With DFT (r2SCAN), we obtain for orthorhombic Tm-Ir compound Tm₃Ir [Pnma] an elastic constant (C11) of 113 GPa, an elastic constant (C12) of 52.4 GPa, an elastic constant (C13) of 62.6 GPa, an elastic constant (C22) of 87.8 GPa, an elastic constant (C23) of 58.4 GPa and an elastic constant (C33) of 107 GPa.